Computed values

r2SCAN predicts that diffusive transport of nitrogen along the Σ5[001](310) symmetric tilt GB in tantalum (bcc) (remark: this method missed its lab check) has an E_segr vs the solute in its ground-state site in bulk Ta (<0 = bound) of -0.52 eV.